{"formula": "HfTa4C5", "sg": "C2/m", "xc": "DFT-PBEsol", "electronic DOS in a window of about ±0.2 eV centered on the Fermi energy [states/eV per atom]": 0.269}
{"formula": "NaAlSi", "sg": "No. 129", "case": "(100) slab, 6.1-Å-thick slab", "xc": "DFT-r2SCAN", "electronic DOS in a window of about ±0.2 eV centered on the Fermi energy [states/eV per atom]": 0.260}
{"formula": "MnNi2Ge2", "sg": "Cmcm", "case": "(001) surface, 9.6 Å film", "xc": "DFT (LDA)", "remark": "doubtful", "electronic DOS in a window of about ±0.2 eV centered on the Fermi energy [states/eV per atom]": 1.416}
{"formula": "Cr2TiS4", "sg": "No. 12", "xc": "AM05", "electronic DOS in a window of about ±0.2 eV centered on the Fermi energy [states/eV per atom]": 0.528, "spin polarization around the Fermi energy [%]": 26.78, "largest local magnetic moment (spin contribution) [Bohr magnetons]": 2.591}
{"formula": "ZnSiSb2", "sg": "No. 156", "case": "(11-20) slab, 6.5-Å-thick slab", "xc": "DFT (LDA)", "electronic DOS in a window of about ±0.2 eV centered on the Fermi energy [states/eV per atom]": 0.459}
{"formula": "W2Ag", "sg": "Fmmm", "case": "(001) surface, 20.8 Å film", "xc": "DFT (LDA)", "electronic DOS in a window of about ±0.2 eV centered on the Fermi energy [states/eV per atom]": 0.732}
{"formula": "CoSn2", "sg": "No. 140", "xc": "DFT-PBE", "electronic DOS in a window of about ±0.2 eV centered on the Fermi energy [states/eV per atom]": 0.484}
{"formula": "ZrMoN2", "sg": "No. 187", "case": "(11-20) slab, 6.0-Å-thick slab", "xc": "DFT-PBE", "electronic DOS in a window of about ±0.2 eV centered on the Fermi energy [states/eV per atom]": 0.915}
{"formula": "1T-VTe2", "sg": "No. 164", "case": "2D sheet, thickness of 2 layers", "xc": "DFT-PBE", "electronic DOS in a window of about ±0.2 eV centered on the Fermi energy [states/eV per atom]": 0.659, "spin polarization around the Fermi energy [%]": -7.11, "largest local magnetic moment (spin contribution) [Bohr magnetons]": 0.656}
{"formula": "ZrSeTe", "sg": "No. 156", "xc": "MS2", "electronic DOS in a window of about ±0.2 eV centered on the Fermi energy [states/eV per atom]": 0.224, "mean Fermi speed [10⁵ m/s]": 4.200}
{"formula": "TiNiSi2", "sg": "No. 31", "xc": "DFT-PBEsol", "electronic DOS in a window of about ±0.2 eV centered on the Fermi energy [states/eV per atom]": 0.370}
{"formula": "LiCu2Sn", "sg": "No. 194", "case": "(10-10) slab, 3.6-Å-thick slab", "xc": "DFT-PBE", "electronic DOS in a window of about ±0.2 eV centered on the Fermi energy [states/eV per atom]": 0.397}